First-principles data

formula  symmetry  case  theory  remark  E_vac − EF [eV]
Sc4SbBi3  P2/c  (010) surface, 8.3 Å film  HISS  -  4.1
rhombohedral LaNi2Ga(11-20) surface  R-3m, #166  d_slab = 12.4 Å  GGA-PBEsol  -  3.7
wurtzite manganese selenide(10-10) surface  -  d_slab = 7.2 Å  GGA-PBEsol  not the ground state  4.7
tetragonal WMo4Si3(101) surface  I4/mcm, #140  d_slab = 4.4 Å  r²SCAN  -  4.5
hexagonal Zr3Ir2PdAl3(10-10) surface  P-62m, #189  d_slab = 18.5 Å  HSE  -  3.9
NbNi2  Cmcm  (110) surface, 7.7 Å film  r²SCAN  -  3.6
tetragonal PdFeOTe(100) surface  P4/nmm, #129  d_slab = 7.7 Å  HSE  doubtful  4.8
tetragonal YRhNiB2C(100) surface  I-4m2, #119  d_slab = 7.2 Å  HSE  -  4.1
K2N2Cl  -  (010) surface slab, thickness: approx. 8 Å, indexing: ordered cell, substitution: Cs for outermost K  HSE  doubtful: the k-mesh, or the interpolation on it, may be too coarse  1.3
Zr2TaSnSe8  -  two-dimensional (2D) nanosheet  r²SCAN  -  5.5
MgSc2Zn  P4mm  (110) surface, 4.4 Å film  AM05  -  2.5
Au3Cu  -  (0001) surface slab, t_film ≈ 12 Å, surface ∥ parent {0001}_hex  GGA-PBEsol  -  5.3